Computed values

Calculations on the (310) surface of Mg3SnO (Pm-3m) with r2SCAN yield a work function of 3.9 eV.
Calculations on the (201) surface plane of Y4C5 (#55) with r2SCAN+rVV10 yield a work function of 2.5 eV.
With r2SCAN, we obtain for the (111) surface plane of Ti4N (#12) a work function of 4.0 eV.
With PBEsol, we obtain for the (113) surface plane of Ga16Pd3Y4 (#123) a work function of 4.1 eV.
With PBEsol, we obtain for the (105) surface plane of Al2Cu3Pd4 (#139) a work function of 4.8 eV.
Calculations on the (11-23) surface of Au6Zn8Sn (R-3) with r2SCAN yield a work function of 4.4 eV.
Calculations on the (0001) surface plane of CuCaSb (#194) with r2SCAN yield a work function of 1.4 eV.
With r2SCAN, we obtain for the (110) surface plane of AlPd (#198) a work function of 4.6 eV.
Calculations on the (20-21) surface of Ba2Cd6Sn3 (P-62m) with r2SCAN yield a work function of 3.5 eV.
With r2SCAN, we obtain for the (103) surface plane of In2Hg2Sr (#139) a work function of 3.8 eV.
With r2SCAN, we obtain for the (111) surface plane of CoNb2 (#140) (without spin polarization) a work function of 4.1 eV.
With r2SCAN, we obtain for the (21-32) surface plane of V5Si3N (#193) a work function of 4.2 eV.
With r2SCAN, we obtain for the (001) surface plane of alpha-CrSr2O4 a work function of 3.0 eV.
With r2SCAN, we obtain for the (01-18) surface plane of LaSr2N2 (#166) a work function of 2.2 eV.
Calculations on the (101) surface plane of NbSr2O4 (#139) with r2SCAN yield a work function of 2.5 eV.
Calculations on the (0001) surface plane of PtSr8N4 (#166) with r2SCAN+rVV10 yield a work function of 3.5 eV.
With r2SCAN+rVV10, we obtain for the (210) surface plane of orthorhombic nickel monogermanide (#62) (without spin polarization) a work function of 5.0 eV.
With r2SCAN, we obtain for the (010) surface plane of Ni3As2 (trinickel diarsenide) (#72) (without spin polarization) a work function of 4.8 eV.
Calculations on the (110) surface plane of L12 Ir3Hf with r2SCAN yield a work function of 4.5 eV.
With r2SCAN, we obtain for the (112) surface plane of AlFe5Si4 (#123) (without spin polarization) a work function of 4.8 eV.
Calculations on the (111) surface plane of Sr2Ge3 (#63) with r2SCAN yield a work function of 3.2 eV.
Calculations on the (331) surface plane of ReV3 (#225) with r2SCAN yield a work function of 4.3 eV.
With r2SCAN, we obtain for the (11-20) surface plane of NiAs-type SnPt a work function of 4.6 eV.
Calculations on the (111) surface plane of Pd4Rh2Nd2B (#123) with r2SCAN yield a work function of 3.7 eV.
With r2SCAN, we obtain for the (131) surface plane of Nb5Ge (#65) a work function of 4.5 eV.
With r2SCAN, we obtain for the (118) surface of SrMgBi2 (I4/mmm) a work function of 3.5 eV.
With r2SCAN, we obtain for the (11-1) surface of Y6PtS5 (C2/m) a work function of 2.4 eV.
With r2SCAN, we obtain for the (30-32) surface of GdCdSn (P-62m) a work function of 3.7 eV.
With r2SCAN, we obtain for the (10-2) surface plane of PdRh3La6 (#11) a work function of 2.8 eV.
Calculations on the (211) surface plane of GaIrTi6 (#200) with LDA yield a work function of 4.1 eV.
Calculations on the (110) surface plane of Pd8Mg (#139) with r2SCAN yield a work function of 5.0 eV.
Calculations on the (130) surface plane of RuNi3Si2 (#26) (without spin polarization) with r2SCAN yield a work function of 4.9 eV.